Computed values

| Compound | Symmetry | experiment | Functional | Remark | Result |
|---|---|---|---|---|---|
| LiGaO2 | I-42d, no. 122 | - | r2SCAN meta-GGA | - | hole mass in the heaviest direction 2.479 mₑ; holes' distance to the next band at their edge 0.00 eV |
| La2O2Te | I4/mmm, no. 139 | - | r2SCAN+rVV10 | - | hole mass in the heaviest direction 2.16 mₑ; holes' distance to the next band at their edge 1.07 eV; electrons' least distance to the next band, among the states near their edge 0.11 eV; holes' least distance to the next band, among the states near their edge 0.00 eV; distance from the electrons' edge to the other spin's 0.00 eV; distance from the holes' edge to the other spin's 0.00 eV |
| CsMnAuTe2 | Cmme, no. 67 | - | r2SCAN+rVV10 | - | hole mass in the heaviest direction 6.10 mₑ; holes' distance to the next band at their edge 0.17 eV; electrons' least distance to the next band, among the states near their edge 0.14 eV; holes' least distance to the next band, among the states near their edge 0.09 eV |
| Si3P2 | Imma | - | r2SCAN meta-GGA | - | hole mass in the heaviest direction 6.21 mₑ; holes' distance to the next band at their edge 0.69 eV; electrons' least distance to the next band, among the states near their edge 0.51 eV; holes' least distance to the next band, among the states near their edge 0.53 eV; distance from the electrons' edge to the other spin's 0.00 eV; distance from the holes' edge to the other spin's 0.00 eV |
| Na2Pb2O3 | R3c, no. 161 | - | r2SCAN meta-GGA | - | hole mass in the heaviest direction 5.91 mₑ; holes' distance to the next band at their edge 0.02 eV; electrons' least distance to the next band, among the states near their edge 0.37 eV; holes' least distance to the next band, among the states near their edge 0.00 eV; mean mass of the heavier carrier 1.40 mₑ |
| ZrCuSiAs-type LaZnAsO | - | - | r2SCAN+rVV10 | - | hole mass in the heaviest direction 1.93 mₑ; holes' distance to the next band at their edge 0.00 eV; electrons' least distance to the next band, among the states near their edge 0.70 eV; holes' least distance to the next band, among the states near their edge 0.00 eV; mean mass of the heavier carrier 0.43 mₑ |
| LiAlSnS4 | I-4 | - | r2SCAN meta-GGA | - | hole mass in the heaviest direction 3.43 mₑ; holes' distance to the next band at their edge 0.44 eV; least vertical distance from the electrons' band to the next, near its edge 0.91 eV; holes' least distance to the next band, among the states near their edge 0.17 eV; distance from the electrons' edge to the other spin's 0.00 eV; distance from the holes' edge to the other spin's 0.00 eV |
| alpha-GeTe | - | hole mass 0.3 m_e (2e+20 carriers per cm³, density-of-states) | r2SCAN+rVV10 | - | hole mass in the heaviest direction 0.21 mₑ; holes' distance to the next band at their edge 1.61 eV; electrons' least distance to the next band, among the states near their edge 0.23 eV; holes' least distance to the next band, among the states near their edge 1.48 eV; complexity factor of the holes 11.4 |
| KLuCdPo3 | Cmcm, no. 63 | - | r2SCAN+rVV10 | - | hole mass in the heaviest direction 1.49 mₑ; holes' distance to the next band at their edge 0.20 eV; electrons' least distance to the next band, among the states near their edge 0.31 eV; holes' least distance to the next band, among the states near their edge 0.08 eV |
| Cu2MgTe2 | P-3m1, no. 164 | - | DFT (PBE) | - | hole mass in the heaviest direction 1.47 mₑ; density-of-states mass of the holes 3.26 mₑ; holes' distance to the next band at their edge 0.25 eV; holes' least distance to the next band, among the states near their edge 0.00 eV; complexity factor of the electrons 6.8 |
| Zn3BeTe4 | I-42m, no. 121 | - | r2SCAN meta-GGA | - | hole mass in the heaviest direction 0.504 mₑ; holes' distance to the next band at their edge 0.00 eV; complexity factor of the electrons 2.5 |
| Mg4ZnO5 | I4/mmm, no. 139 | - | a calculation of effective masses (r2SCAN on HSE06's structure, without spin-orbit coupling) | or more | hole mass in the heaviest direction 50 mₑ |
| InSCl | Pmmn | - | r2SCAN+rVV10 | or more | hole mass in the heaviest direction 50 mₑ |
| Al3BC3 | P63/mmc, no. 194 | - | r2SCAN+rVV10 | - | hole mass in the heaviest direction 1.72 mₑ; holes' distance to the next band at their edge 0.00 eV; electrons' least distance to the next band, among the states near their edge 0.23 eV; holes' least distance to the next band, among the states near their edge 0.00 eV; mean mass of the heavier carrier 1.32 mₑ; contrast between the electrons' and the holes' directions 2.1 |
| WMoTe3Se | Pm, no. 6 | - | r2SCAN meta-GGA | - | hole mass in the heaviest direction 14.77 mₑ; holes' distance to the next band at their edge 0.54 eV; electrons' least distance to the next band, among the states near their edge 0.02 eV; holes' least distance to the next band, among the states near their edge 0.26 eV; mean mass of the heavier carrier in r2SCAN 1.91 mₑ; contrast between the electrons' and the holes' directions in r2SCAN 11.4 |
| Hg3AsSe4Br | P63mc | - | r2SCAN+rVV10 | - | hole mass in the heaviest direction 6.92 mₑ; holes' distance to the next band at their edge 0.66 eV; electrons' least distance to the next band, among the states near their edge 0.21 eV; holes' least distance to the next band, among the states near their edge 0.24 eV; distance from the electrons' edge to the other spin's 0.00 eV; distance from the holes' edge to the other spin's 0.00 eV |